Computed values

When Gd_Ga in rhombohedral indium gallium zinc oxide (ZnInGaO4) (R3m) (ordered approximant, zero net defect charge) is calculated with r²SCAN, the separation between the gadolinium atom and each of its 3 nearest oxygen atoms is 2.15 Å, the Gd–O stretching force constant for the 3 nearest O neighbors is 10.9 eV/Å², the Gd–O distance (4th nearest O atom) is 2.21 Å, the spring constant along the line from gadolinium to the 4th closest oxygen atom is 6.7 eV/Å², the Gd–O distance (5th nearest O atom) is 2.23 Å and the spring constant along the line from gadolinium to the 5th closest oxygen atom is 6.4 eV/Å².